Calculated properties

formula & space group & system & method & result \\
\hline
Cd6SSe3Te2 & P3m1 & - & PET-OMat-S+D3(BJ) (machine-learned potential) & heat of formation -0.48 eV/atom \\
indium sulfide InS & - & nanosheet & PBE0@PBE & computed energy band gap 3.46 eV \\
NbPt3S6Se2 & P2/m & - & GFN1-xTB (tight binding) & DOS within ~0.4 eV of EF 0.638 states/eV per atom \\
ordered Ge0.25Si0.75O2 & P2/m & under biaxial strain of +1% in the (010) plane & rigid-ion Morse (force field) & average volume per atom 8.7 Å³/atom \\